DFT results

compound, space group, system, method, remark, IP [eV]
zinc metatitanate (1 1 0) surface, "Cmc21, no. 36", 11.8 Å film, LDA, -, 7.35
Cu2SiS3 (1 0 0) surface, "Imm2, no. 44", 10.9 Å film, r2SCAN+D4, -, 5.42
Rb4BeP2 (11-20) surface, "R-3m, no. 166", 11.5 Å film, HSE06, -, 2.63
PtSSe, R-3m, "sheet, 1 layer", HSE06+D3, doubtful, 6.18
CsAsH2 (0 1 0) surface, "Cm, no. 8", 8.9 Å film, r2SCAN, -, 3.38
Cd2SSe (1 1 0) surface, "I-42d, no. 122", 6.3 Å film, vdW-DF-cx, -, 5.80
double perovskite Ba2CaTeO6 (1 1 0) surface, -, 8.9 Å film, r2SCAN, -, 5.55
La4N2O3 (0 1 0) surface, "C2/m, no. 12", 5.5 Å film, HSE12, -, 3.60